DFT results

gaseous SFBr, name: bromofluorosulfur by PBE0-D3(BJ)//ωB97X-D3(BJ) (remark: not checked against measurements) => vertical IE 9.51 eV, vertical electron affinity 0.38 eV, EA_ad 1.99 eV, anion VDE 3.46 eV
reaction NiHCl* + H* → NiCl* + H2* on the Al/Ni-terminated NiAl(110) surface by RPBE//rev-vdW-DF2 (remark: this method puts whole depositions too far uphill) => energy change of the surface reaction, each species adsorbed on its own 0.47 eV
the gas-phase dissociative electron attachment e⁻ + InMe(PH3) → InMe⁻ + PH3 by CCSD(T)//ωB97X-D3(BJ) (remark: not checked against measurements) => Eth (thermochemical, 0 K) -0.03 eV
Si(001)-(2×1) slab with the remaining surface sites passivated by hydrogen, band of the Si-Si stretch of SiH2 bonded to two Si (mixed with the Si-Si stretch of SiH3 bonded to Si; motion of the slab's own bonds; one mode per cell) at the reacting site after the step Si2H6(g) → Si2H5* + H* (at the two atoms of one dimer (bare Si and bare Si)), in-plane cell area of 2.4 nm² by r2SCAN+rVV10 (remark: the product may have lower forms) => vibrational frequency in the harmonic approximation 472 cm⁻¹
Nd-doped α-PbO2-type TiO2 (2 Nd_Ti + 1 V_O per 12 f.u.), stress-free P1 structure, lowest-energy arrangement identified by r2SCAN+rVV10 (remark: not checked against measurements; the α-PbO2-type cell is partly reconstructed; the α-PbO2-type cell's phonons weren't tested) => shortest cell length 4.982 Å, second-longest lattice constant 5.178 Å, longest unit-cell edge 5.390 Å, cell volume per formula unit 33.78 Å³, maximum atomic offset with respect to the ideal structure 1.37 Å
a-Al2O3 (7.2 OH/nm²), reaction [C2H3O2]* + MoO2Br2 → Br* + [C2H3O2]MoO2Br* at a full inhibitor layer of acetic acid (bound by AcOH + OH* → C2H3O2* + H2O; 5.4 per nm²), A = 1.11 nm² per cell by rev-vdW-DF2//r2SCAN+rVV10 (remark: not checked against measurements; from a constrained structure, not a true saddle; one patch of a glass that a learned potential made; the reference layer relaxed to a lower form; the slab has a lower form) => ΔETS (vs. separated reactants) 0.66 eV, activation energy Ea referenced to the adsorbed state 1.36 eV
Si0.5Ge0.5(100)-(2×1):H (one H per dimer atom), etch step (*GeH)(*Si)2Si(OH) + H2O(g) → (*Si)2Si(OH)2 + *GeH2 (H2O breaking the Si-Ge dimer bond), scission of the 2.47 Å bond at the Si center initially coordinated by one O (1.66 Å), two Si (2.35, 2.36 Å) and one Ge (2.47 Å), 1.22 nm² cell by HSE06-D3(BJ)//r2SCAN+rVV10 with a ωB97M-V cluster correction (remark: r2SCAN+rVV10 missed its lab check on barriers; one random arrangement of the alloy) => forward barrier from the adsorbed state 1.16 eV, transition state energy ETS referenced to the free reactants 0.76 eV, reverse barrier height 1.81 eV
adsorbate-free monoclinic HfO2(001) surface, ordered monolayer of the amine C6H7N (R-NH2 → RNH2*, R = phenyl), surface density 2.53 molecules per nm², 2 in each cell by optB88-vdW on rev-vdW-DF2 geometries (remark: this kind of calculation missed its lab check; such changes were mostly too negative; includes a rearrangement of the surface) => coating-induced vacuum level shift without band bending -1.51 eV
an isolated pair of neutral Mn and W atoms, lowest electronic state found, relative to the separate atoms by scalar-relativistic ωB97M-V (remark: not checked against measurements) => interatomic potential at 0.3 Å 10177.0 eV, interatomic potential at 0.35 Å 6760.0 eV, interatomic potential at 0.4 Å 4579.3 eV, interatomic potential at 0.45 Å 3183.3 eV, interatomic potential at 0.5 Å 2275.5 eV, interatomic potential at 0.6 Å 1228.5 eV
H interstitial in 3:1:1 (In:Ga:Zn) amorphous In-Ga-Zn oxide, mean over 13 sites with 3 In around the hydroxyl's O, Fermi level at the conduction band minimum, against ½H2 by HSE (remark: a learned potential made the glass; not checked against measurements) => defect formation energy, q = +1 -0.88 eV
clean monoclinic ZrO2(-111) slab, O atom (in C2H3O2; bonded to C, and to Zr of the surface; one of 2 alike) of reacted acetic acid (split into C2H3O2 (on Zr) and H (on O)), at a coverage of 0.75/nm² by r2SCAN+rVV10 (remark: other products may be lower) => O–C bond length 1.27 Å, length of the O-Zr bond to the substrate 2.19 Å, perpendicular height above the outermost heavy atom of the adsorbate-free substrate 0.7 Å
ring fragment cyclo[CH(SiH)CHCHCHCH] adsorbed on the Si-terminated TaSi2(10-12) facet by rev-vdW-DF2 => net charge of the adsorbed species by Bader analysis -1.26 e, Δφ on adsorption at 1.53 nm² per adsorbate -0.48 eV, highest-frequency harmonic mode of the adsorbate 3101 cm⁻¹
bare Ir(111) surface, N atom (bonded to N, and to Ir of the surface) of intact adsorbed N2O, at a coverage of 0.98/nm² by r2SCAN on r2SCAN+rVV10 geometries (remark: at best metastable, as a reacted form is lower) => atoms-in-molecules (AIM) charge on N in the ground state -0.30 e, QTAIM charge of N in the presence of the core hole, including the hole's charge -0.68 e, increase in the adsorbate's Bader electron population with the core hole (an overestimate of the charge transfer) 0.88
amorphous In-Ga oxide (In:Ga = 3:1), O atom (bonded to 4 In; 2.67 Å from the defect) at an O vacancy holding one H (charge +1; as H on metal; the missing O was bonded to 4 In; nearest metals In at 2.0 Å, In at 2.4 Å, In at 2.5 Å, In at 2.6 Å and In at 3.2 Å) by r²SCAN (remark: not checked against measurements; a learned potential made the glass; without the cell's charged background, about 0.2 eV higher per unit of positive charge; with the core hole its sign may differ) => initial-state oxygen 1s core-electron binding energy minus its mean value in the film without defects -0.29 eV, initial-state O 1s core-level binding energy shift relative to the same atom in the defect-free structure -0.07 eV
CHOH adsorbed on Mo(110) with an F precoverage of 7.1 nm⁻², in-plane cell area 1.12 nm² by rev-vdW-DF2 (remark: the layer rearranges into a higher form than its reference, and a lower one may exist) => d_min(C–Mo), adsorbate C to surface Mo 2.11 Å, d_min(O–Mo), adsorbate O to surface Mo 2.21 Å, internal C-H bond length of the adsorbate 1.10 Å, internal C-O bond length of the adsorbate 1.58 Å, internal O-H bond length of the adsorbate 0.98 Å
amorphous indium gallium zinc oxide with an atomic ratio of In:Ga:Zn = 1:1:2, Ga atom (bonded to 4 O; 3.40 Å from the defect) at an O vacancy (charge +2; the missing O was bonded to 1 In, 1 Ga and 2 Zn; nearest metals Zn at 2.4 Å, Zn at 2.4 Å, Ga at 2.6 Å, Zn at 3.3 Å and Ga at 3.4 Å) by r²SCAN (remark: such values missed their lab check; a learned potential made the glass; includes a lasting rearrangement of the glass) => C_Q(⁷¹Ga) 36.1 MHz, electric field gradient asymmetry parameter 0.16
reaction Ni(Me-amd)2(g) + 2 AlH(CH3)2(g) → Ni(s) + 2 Al(Me-amd)(CH3)2(g) + H2(g), Me-amd: N,N'-dimethylacetamidinate by r2SCAN+rVV10//rev-vdW-DF2 (remark: this method missed its lab check, putting depositions too far uphill) => ZPE-uncorrected reaction energy (electronic energies only) -5.10 eV, Gibbs free energy change at 200 °C for gaseous reactants and products each at 1 bar -4.79 eV, Gibbs free energy change at 300 °C for gaseous reactants and products each at 1 bar -4.75 eV, Gibbs free energy change at 400 °C for gaseous reactants and products each at 1 bar -4.71 eV
SiO2, recoiling O atom, α-quartz structure, bonded to 2 Si, 180-atom cell at 0 K, kicked about 3° off the line of one of its bonds, away from that neighbour, 43° from pointing at a bonded neighbour, 109° from the c axis, on a line that passes 1.1 Å from the Si atom 1.2 Å ahead, one trajectory after a recoil of 18.8 eV by PBEsol on r2SCAN geometries (remark: not checked against measurements) => E_stored (relaxed defect configuration) 7.87 eV
Ir-Al compound IrAl (space group Pm-3m), iridium–aluminum divacancy by GGA-PBEsol (remark: the same calculation in r2SCAN missed its lab check on diffusion in compounds; pairs of vacancies form at almost no cost in this crystal) => effective energy of formation of the defect at 300 °C, stoichiometric crystal 0.65 eV
gaseous BMe2F, name: fluorodimethylborane by ωB97X-D3(BJ) => ZPE 2.173 eV
cyclo[CH2CH2CH2CH2CHCH] adsorbed on Si/Ti-terminated C54-TiSi2(131) (axes a < b < c) by rev-vdW-DF2 => d_min(C–Si), adsorbate C to surface Si 1.95 Å, d_min(C–Ti), adsorbate C to surface Ti 2.63 Å, d_min(H–Ti), adsorbate H to surface Ti 2.04 Å, internal C-H bond length of the adsorbate 1.15 Å, max. C-C bond length (adsorbate) 1.54 Å
gaseous ZnCl(NC4H8), name: chloro(pyrrolidino)zinc by ωB97M-V//ωB97X-D3(BJ) => Zn 4s contribution to the orbital occupied by the extra electron at the optimized anion geometry 52 %, Cl 3p contribution to the orbital occupied by the extra electron at the optimized anion geometry 9 %, N 2p contribution to the orbital occupied by the extra electron at the optimized anion geometry 8 %, proportion of the added electron's orbital lying outside the occupied shells of the free atoms at the optimized anion geometry 23 %, excess-electron orbital RMS radius (optimised anion) 2.1 Å
O-deficient orthorhombic Pca2_1 Hf0.5Zr0.5O2 with uncompensated vacancies on 1.56% of the O sites, (111) layer biaxially strained by -2%, one Hf16Zr16O63 quasirandom cell, no configurational averaging by r²SCAN (remark: not checked against measurements) => lattice parameter a 5.216 Å, b-axis lattice constant 5.020 Å, cell parameter c 5.040 Å
unsupported ultrathin film of rutile-phase SnO2 (P42/mnm) consisting of 6 cation planes parallel to (101), biaxial strain ε = +2%, bare surfaces by r2SCAN+rVV10 (remark: not checked against measurements) => mean cation Bader charge QB in cation layer 1 from the surface, averaged over the upper and lower faces 2.46 e, mean cation Bader charge QB in cation layer 2 from the surface, averaged over the upper and lower faces 2.58 e, mean cation Bader charge QB in cation layer 3 from the surface, averaged over the upper and lower faces 2.59 e
aqueous cleavage of the Si-O bond of Si(OH)3-OCH3 (a cluster model of deposited SiO2) by water, neat H₂O, 3 added explicit H₂O, associative route other than the lowest-lying one located by DLPNO-CCSD(T)/CBS//B3LYP-D4 plus ωB97M-V/SMD solvation (remark: this method missed its lab check) => Gibbs energy of activation at 25 °C taken as the largest increase from the reactants or any preceding minimum 98.4 kJ/mol
MeSO3H adsorbed on bare β-Mo2N(001), non-dissociative adsorption, θ = 0.69 nm⁻² by vdW-DF2 (remark: the same calculation in r2SCAN+rVV10 missed its lab check; the surface is metastable, as it has a lower form; at best metastable, as a reacted form is lower in r2SCAN+rVV10) => adsorbate binding energy Eb (more negative = stronger binding) -0.99 eV
SrZrO3 (perovskite), (111)-oriented single-domain P21/c film, misfit strain um = -2%, pseudocubic axes ordered a ≤ b ≤ c, 0 K, fixed-strain boundary conditions by GGA-PBEsol (remark: not checked against measurements) => lowest principal static dielectric constant 29.6, intermediate principal component of the diagonalized static dielectric tensor 30.5, static dielectric constant εs (largest principal component) 36.2
Si-rich hydrogenated amorphous silicon nitride (a-SiN:H, 13 at.% H, Si52N56H16 supercell), reaction Si-N + H2O → Si-OH + H-N of one molecule with one Si-N bond, at one 1.78 Å bond picked for a low transition state, with the attacked Si bonded to 3 N and 1 Si, and the leaving N to 3 Si at angles of 103° and 113° to the bond, before the molecule comes by r2SCAN+rVV10 (remark: the glass is a bond-switching model) => Bader atomic charge Q of the attacked silicon centre 2.72 e, atoms-in-molecules (AIM) net charge of the leaving nitrogen -2.29 e
polar orthorhombic (Pca21) HfO2 with Sr on 3.12% of the cation sites and compensating vacancies on 1.56% of the O sites, film orientation (111), biaxial strain -1%, one Hf31SrO63 SQS, switching path: uniform, via tetragonal by r2SCAN+rVV10 (remark: not checked against measurements; the tetragonal structure is distorted) => polarization switching barrier 69.9 meV per formula unit, reaction energy of polarization switching, E_final − E_initial, without dopant rearrangement 36.7 meV per formula unit, half the switched polarization along c 51.2 μC cm⁻², Ps (⊥ film plane) 30.2 μC cm⁻²
gas-phase dissociative ionization e⁻ + n-C4F9 → CF3CF2CF2CF + F⁺ + 2 e⁻, parent molecule: nonafluorobutyl radical by B2GP-PLYP-D3(BJ)//ωB97X-D3(BJ) (remark: not checked against measurements) => Eth (thermochemical, 0 K) 22.15 eV
gas-phase ligand-exchange reaction Ni(CH2CHCH2)2 + BH3 → NiH(CH2CHCH2) + BH2CH2CHCH2 by ωB97X-D3(BJ) => reaction entropy ΔSr (298 K, 1 bar) 52.1 J/(mol K), zero-point energy correction to the reaction enthalpy 3.9 kJ/mol
(Al, Ce)-codoped HfO2 in the antipolar Pbca structure (12.5% and 6.25% cation substitution, respectively, with compensating vacancies at 3.12% of O sites), relaxed lattice parameters and positions (zero stress), one Hf26Al4Ce2O62 SQS, no configurational averaging by LDA (remark: not checked against measurements) => theoretical energy band gap (counting any defect levels) 1.6 eV